[r²SCAN] strontium lanthanum gallate (I4mm): electron effective mass m* = 0.72 m₀
[r²SCAN+U+rVV10] Tl₂MnF₅·H₂O (Cmcm): magnetic transition temperature (MFA) = 157 K, asymptotic Curie temperature = -159 K; vs experiment: Curie-Weiss temperature = -470 K (Curie-Weiss fit, high-temperature region, magnetic susceptibility)